optB86b-vdW run on barium tritelluride (BaTe₃) in P-42₁m finished: formation energy = -0.95 eV/atom
DFT (r2SCAN) run on K3CuW2O8 in P-1 finished: formation energy = -2.11 eV/atom
DFT (r2SCAN) run on ZrGa3 in Pm-3m finished: formation energy = -0.48 eV/atom
DFT (r2SCAN) run on Ti₄In₂ON in P-3m1 finished: formation energy = -1.31 eV/atom
DFT (r2SCAN) run on Ta3NTe3 in P63/m finished: formation energy = -0.33 eV/atom
rev-vdW-DF2 run on Pb₂C in P4₂/mnm finished: formation energy = 1.28 eV/atom
DFT (PBE) run on CaCd₃ in Pm-3m finished: formation energy = -0.25 eV/atom; vs measured: CaCd3 (phase not stated): formation enthalpy = -126 kJ/mol
r2SCAN+rVV10 run on PbIBr in P21/m finished: formation energy = -0.87 eV/atom
DFT (r2SCAN) run on CaPtP in I4₁md finished: formation energy = -1.27 eV/atom
DFT (r2SCAN) run on LuGaF₆ in R-3 finished: formation energy = -3.62 eV/atom
DFT (r2SCAN) run on CaTh₂N₂Se₂ in R-3m finished: formation energy = -2.23 eV/atom
DFT (r2SCAN) run on SrLaBS₄ in P2₁/m finished: formation energy = -1.80 eV/atom
r2SCAN+rVV10 run on AlGeSe in R-3m finished: formation energy = -0.57 eV/atom
DFT (r2SCAN) run on NaLiNiH₄ in Pmmm finished: formation energy = -0.26 eV/atom
DFT (r2SCAN) run on Ag₃AsBr₆ in R-3 finished: formation energy = -0.44 eV/atom
r2SCAN+rVV10 run on CsCuBr₂ in I-4m2 finished: formation energy = -1.18 eV/atom
DFT (r2SCAN) run on LiBa4N2F3 in C2/m finished: formation energy = -2.17 eV/atom
DFT (r2SCAN) run on GeAsTe in P3m1 finished: formation energy = 0.16 eV/atom
DFT (r2SCAN) run on LaCo₂H₆ in P6/mmm, spin-restricted finished: formation energy = -0.30 eV/atom
DFT (r2SCAN) run on perovskite CaNiH₃ finished: formation energy = -0.52 eV/atom
hybrid DFT (HSE06) run on TlPbF3 in R3c finished: formation energy = -2.12 eV/atom
DFT (r2SCAN) run on LaRhP in I4₁md finished: formation energy = -1.39 eV/atom
DFT (r2SCAN) run on thiospinel CuIr2S4 in Fd-3m finished: formation energy = -0.49 eV/atom
r2SCAN+rVV10 run on rocksalt gallium telluride finished: formation energy = -0.23 eV/atom; vs measured: GaTe (C2/m): formation enthalpy = -78 kJ/mol (298 K, calorimetry)